DFT results

ScN in P63/mmc, +1.5% biaxial strain in the (0001) plane, other dimensions held / DFT (LDA) (remark: doubtful: the gap is so narrow that the bands may be inverted) / electron effective mass: 0.33 m0
SnGeSiN4 in I212121, No. 24 / TASK / electron effective mass: 0.28 m0
Zn3CaO4 in I-42m, No. 121, +1% strain along the [100] axis, no transverse cell relaxation / DFT (LDA) / electron effective mass: 0.27 m0
SnGe3O8 in C2/m, No. 12, +1% strain along the [001] axis, no transverse cell relaxation / RPBE / electron effective mass: 0.23 m0
GeSi5 in Pmma, No. 51, at p = 1.5 GPa / DFT-PBE (remark: doubtful) / electron effective mass: 0.26 m0
PbSi5C6 in P31m, No. 157 / PBE+D3(BJ) / electron effective mass: 0.36 m0
InGaN2 in P3m1 / GLLB-SC / electron effective mass: 0.10 m0
AlScCu2O4 in C2/m, No. 12 / DFT-r2SCAN / electron effective mass: 0.67 m0
SiGeS4 in P21, No. 4 / revPBE / electron effective mass: 1.23 m0
TaInSr2O6 in Fm-3m, No. 225 / DFT-PBE / electron effective mass: 0.36 m0
PbZn4S5 in I-4m2 / DFT-PBEsol / electron effective mass: 0.68 m0
TlLiF4 in R-3m, No. 166 / DFT (LDA) / electron effective mass: 0.61 m0